[HISS] C₂H₅N₃O₃ in No. 9, at 3 GPa: calculated band gap = 5.23 eV
[TM] In₃Ga₄BSb₈ in No. 156: calculated band gap = 0.00 eV
[PBEsol+D3] ordered Hg₀.₂Mg₀.₈S in No. 82, uniaxial strain ε = +1.5% along [110]: calculated band gap = 2.42 eV
[B3PW91] Mg4CoSTe4 in I-4: calculated band gap = 2.74 eV